{"compound": "4H-SiC", "system": "P dopant on a Si site complexed with a vanadium dopant on a Si site, 4H polytype, charge 0, C1 symmetry, atom: the defect's P, with 4 C as neighbours", "method": "r2SCAN meta-GGA", "on-site force constant (stiffest axis, with all other atoms held) [eV/Å²]": 33.0, "on-site force constant (middle axis, with all other atoms held) [eV/Å²]": 29.2, "on-site force constant (softest axis, with all other atoms held) [eV/Å²]": 28.6}
{"compound": "GaN", "system": "B–Ca complex (BGa–CaGa), charge -1, Cs symmetry, atom: the defect's B, with 3 N as neighbours", "method": "r2SCAN meta-GGA", "remark": "the structure may be metastable in r2SCAN", "on-site force constant (stiffest axis, with all other atoms held) [eV/Å²]": 33.8, "on-site force constant (middle axis, with all other atoms held) [eV/Å²]": 24.0, "on-site force constant (softest axis, with all other atoms held) [eV/Å²]": 11.2}
{"compound": "o-HfO2", "space_group": "Pca21", "system": "Si–vacancy complex (SiHf–VHf), charge -4, C1 symmetry, atom: the defect's Si, with 4 O and 1 Hf as neighbours", "method": "r2SCAN meta-GGA", "on-site force constant (stiffest axis, with all other atoms held) [eV/Å²]": 59.9, "on-site force constant (middle axis, with all other atoms held) [eV/Å²]": 37.3, "on-site force constant (softest axis, with all other atoms held) [eV/Å²]": 24.8}
{"compound": "hafnon (HfSiO4)", "system": "F–vacancy complex (FO–VHf), charge -1, C1 symmetry, atom: the defect's O, with 1 O, 1 Si and 1 Hf as neighbours", "method": "r2SCAN meta-GGA", "on-site force constant (stiffest axis, with all other atoms held) [eV/Å²]": 28.3, "on-site force constant (middle axis, with all other atoms held) [eV/Å²]": 22.0, "on-site force constant (softest axis, with all other atoms held) [eV/Å²]": 6.17}
{"compound": "2H-WSe2", "space_group": "P63/mmc", "system": "Cl on Se's site next to Cl on Se's site, 2H polytype, at the measured lattice, charge 0, D3h symmetry, atom: one of the defect's two Cl, with 3 W as neighbours", "method": "r2SCAN meta-GGA", "remark": "the structure may be metastable in r2SCAN", "on-site force constant (stiffest axis, with all other atoms held) [eV/Å²]": 7.53, "on-site force constant (middle axis, with all other atoms held) [eV/Å²]": 5.63, "on-site force constant (softest axis, with all other atoms held) [eV/Å²]": 5.47}
{"compound": "h-BN", "system": "C–vacancy complex (CB–VB), at the measured lattice, charge -2, C1 symmetry, atom: the defect's C, with 3 N as neighbours", "method": "r2SCAN meta-GGA", "on-site force constant (stiffest axis, with all other atoms held) [eV/Å²]": 75.6, "on-site force constant (middle axis, with all other atoms held) [eV/Å²]": 45.9, "on-site force constant (softest axis, with all other atoms held) [eV/Å²]": 20.8}
{"compound": "GaP", "system": "N–Si complex (NP–SiGa), charge -1, Cs symmetry, atom: the defect's Si, with 1 N, 2 P and 1 Ga as neighbours", "method": "r2SCAN meta-GGA", "on-site force constant (stiffest axis, with all other atoms held) [eV/Å²]": 22.8, "on-site force constant (middle axis, with all other atoms held) [eV/Å²]": 9.79, "on-site force constant (softest axis, with all other atoms held) [eV/Å²]": 8.73}
{"compound": "MgO", "system": "N–Ti complex (NO–TiMg), charge +1, C4v symmetry, atom: the defect's N, with 1 Ti and 5 Mg as neighbours", "method": "r2SCAN meta-GGA", "on-site force constant (stiffest axis, with all other atoms held) [eV/Å²]": 28.6, "on-site force constant (middle axis, with all other atoms held) [eV/Å²]": 14.9, "on-site force constant (softest axis, with all other atoms held) [eV/Å²]": 14.8}
{"compound": "C", "space_group": "Fd-3m", "system": "Sn on C's site next to interstitial H, charge +1, nearly C3v symmetry, atom: the defect's H, with 1 C as neighbours", "method": "r2SCAN meta-GGA", "on-site force constant (stiffest axis, with all other atoms held) [eV/Å²]": 38.3, "on-site force constant (middle axis, with all other atoms held) [eV/Å²]": 6.77, "on-site force constant (softest axis, with all other atoms held) [eV/Å²]": 6.28, "harmonic zero-point energy with H less that with D [meV]": 104}
{"compound": "hexagonal La2O3", "space_group": "P-3m1", "system": "N–N complex (NO–NO), charge +3, at a 4-fold site of O, C2h symmetry, atom: one of the defect's two N, with 1 N and 4 La as neighbours", "method": "r2SCAN meta-GGA", "on-site force constant (stiffest axis, with all other atoms held) [eV/Å²]": 92.0, "on-site force constant (middle axis, with all other atoms held) [eV/Å²]": 7.87, "on-site force constant (softest axis, with all other atoms held) [eV/Å²]": 2.17}